Simulation summary

MgYZn [P31m], Cd dopant on a Mg site (Cd_Mg), sublattice concentration 1/9 by LDA -> average DOS within approximately ±0.4 eV of the Fermi level 0.736 states/eV per atom
PuRu2Si2 [I4/mmm], Ge substituting for Si, 1 in 10 by r²SCAN (remark: doubtful: it includes the strain energy of another functional's geometry) -> substitution energy 0.6 eV
Y5Sb3 [P63/mcm], neutral missing Y atom (V_Y) (15-fold site), 32-atom supercell, Sb-rich conditions by GGA-PBEsol -> formation enthalpy 0.9 eV
CaPt2Ga2, (100) film, about 8 Å thick (on the ordered crystal's own axes) by vdW-DF3-opt2 -> average DOS within approximately ±0.2 eV of the Fermi level 0.449 states/eV per atom
GeSbTe3 [R3m], two-dimensional crystal, 1L by LDA -> ΔHf 0.0 eV atom⁻¹
tungsten diarsenide [C2/m], Sn dopant on a W site (Sn_W), with 25% tin by r²SCAN+rVV10 -> average DOS within approximately ±0.4 eV of the Fermi level 0.366 states/eV per atom
Co4Pd [R-3m] by PBEsol+DMFT -> calculated bandgap energy 0.0 eV
LuNiAl2 [Cmcm], (001) slab, 13.5 Å slab by SevenNet-l3i5 (machine-learned potential) -> surface formation energy 1.5 J/m2
InAlPAs [Pmm2], (010) slab, 10.2 Å slab by GGA-PBEsol -> surface formation energy 0.8 J/m2
MgZn6O7 [Imm2], neutral missing O atom (V_O) (site 1 of 4), 28 atoms/cell by r²SCAN -> calculated largest eigenvalue gap in the neighborhood of the Fermi level 1.270 eV, calculated E_gap (HOMO-LUMO) 1.270 eV
MgCdZn6O8 [Pm], neutral missing O atom (V_O) (site 1 of 8), 32 atoms/cell by HSE -> calculated largest eigenvalue gap in the neighborhood of the Fermi level 2.298 eV, calculated E_gap (HOMO-LUMO) 2.298 eV
FeCo3Rh4As8 [Cm] by r²SCAN -> average DOS within approximately ±0.4 eV of the Fermi level 0.476 states/eV per atom, formation energy referenced to the Pmn21 phases of CoRhAs2 and FeRhAs2 -2.406 meV per atom
LaScNiS3 [P21/m], (010) slab, 3.7 Å slab by HSE -> calculated bandgap energy 1.7 eV
AuSn5Sb4 [I4/mmm], neutral Sn on the Sb site (Sn_Sb) (site 1 of 2), 30-atom simulation cell, with respect to the elemental phases by r²SCAN -> formation enthalpy 0.2 eV
ScHfIr2 [P4/mmm], (110) slab, 8.8 Å slab by GGA-PBEsol -> surface formation energy 2.0 J/m2
Fe6PtPdNi2 [P4mm], (110) slab, 5.6 Å slab by HSEsol (remark: doubtful) -> spin polarisation in the vicinity of the Fermi level -30.82 %
PtNi2Cu3 [Cm], neutral O interstitial (O_i), 36 atoms/cell by HSE -> average DOS within approximately ±0.4 eV of the Fermi level 0.433 states/eV per atom
Ca3Ir4Sn4 [I-43m], (001) slab, 8.0 Å slab by r²SCAN -> calculated bandgap energy 0.0 eV
PbSnSTe [P21/m], (110) slab, 11.0 Å slab by TM -> ionisation energy 4.4 eV
La4As3N [Pm-3m] by PBEsol+D3(BJ) (remark: doubtful: it includes the strain energy of another functional's geometry) -> formation energy referenced to the Fm-3m phases of LaN and LaAs 260.1 meV per atom
Zr2S3 [P-31c], neutral missing Zr atom (V_Zr) (site 1 of 3), 40 atoms/cell by r²SCAN -> average DOS within approximately ±0.4 eV of the Fermi level 0.359 states/eV per atom
IrRh2Al4 [Cmmm] by r²SCAN -> ΔHf -1.0 eV atom⁻¹
HfWTi2O8 [Cmmm], (100) surface, 9.9 Å film by MS-B86bl -> calculated bandgap energy 0.0 eV
BiCrF6 [R-3], neutral Cr self-interstitial (Cr_i), 32 atoms/cell by r²SCAN -> maximum change in position of a host atom 0.928 Å
germanium by GGA-PBEsol -> average DOS within approximately ±0.4 eV of the Fermi level 0.042 states/eV per atom
VIr2Zn [P4/mmm] by HSE -> average DOS within approximately ±0.2 eV of the Fermi level 0.531 states/eV per atom, average band velocity magnitude at EF 5.947 10⁵ m/s
TiIrGe [P-6m2], (11-20) slab, 4.2 Å slab by r²SCAN+SOC (remark: doubtful: it includes the strain energy of another functional's geometry) -> surface formation energy 1.9 J/m2
BaBiO3 [R3], Se substituting for Bi (site 2 of 2), 1 in 8 by GGA-PBEsol (remark: doubtful: two programs disagree under PBEsol) -> calculated E_gap (HOMO-LUMO) 0.186 eV
ScRh2Si2 [I4/mmm] by LDA -> calculated bandgap energy 0.0 eV
Hf6NiTe2 [P31m], Br dopant on a Te site (Br_Te), sublattice concentration 1/6 by MACE-MPA-0 (machine-learned potential) -> substitution energy 1.6 eV
RbKCd2As2 [P4mm], neutral missing K atom (V_K), 24 atoms/cell by r²SCAN -> average outward displacement of the defect's nearest neighbors -0.015 Å, maximum change in position of a host atom 0.121 Å
In4GaP2Sb3 [C2] by GGA-PBEsol (remark: doubtful: it relaxed to a cell whose proportions differ from the given one's by over 8%) -> volume per atom 30 Å³ per atom